Calculated properties

Within r2SCAN, Ba2Ag5Zn5 (space group Amm2) is found to have a minimum silver–zinc bond distance d_min of 2.65 angstrom, a smallest zinc–zinc separation d_min of 2.65 angstrom and a minimum barium–silver bond distance d_min of 3.40 angstrom.
CaNiNb2N4 (space group Cmcm) was studied in r2SCAN, where its minimum nickel–nitrogen bond distance d_min equals 1.91 angstrom, its minimum niobium–nitrogen bond distance d_min equals 2.06 angstrom and its minimum calcium–nitrogen bond distance d_min equals 2.34 angstrom.
NiPd3Sb12 (space group R-3) was studied in r²SCAN+rVV10, where its minimum nickel–antimony bond distance d_min equals 2.58 angstrom and its minimum palladium–antimony bond distance d_min equals 2.67 angstrom.
Fr2NaLaBr6 (space group Fm-3m) was studied in r²SCAN+rVV10, where its minimum sodium–bromine bond distance d_min equals 2.85 angstrom, its minimum lanthanum–bromine bond distance d_min equals 2.90 angstrom and its minimum francium–bromine bond distance d_min equals 4.07 angstrom.
NaTlCe2Te4 (space group P2/m) was studied in r²SCAN+rVV10, where its minimum cerium–tellurium bond distance d_min equals 3.18 angstrom, its minimum sodium–tellurium bond distance d_min equals 3.35 angstrom and its minimum thallium–tellurium bond distance d_min equals 3.39 angstrom.
La3Cu3Ga8 (space group Immm) was studied in r2SCAN, where its minimum copper–gallium bond distance d_min equals 2.55 angstrom and its minimum lanthanum–gallium bond distance d_min equals 3.10 angstrom.
Ca2HfTaAs4 (space group P2/m) was studied in r2SCAN, where its minimum tantalum–arsenic bond distance d_min equals 2.66 angstrom, its minimum hafnium–arsenic bond distance d_min equals 2.71 angstrom and its minimum calcium–arsenic bond distance d_min equals 2.89 angstrom.
Within r2SCAN, Y2CoSi2 (space group C2/m) is found to have a minimum cobalt–silicon bond distance d_min of 2.33 angstrom and a minimum yttrium–silicon bond distance d_min of 2.88 angstrom.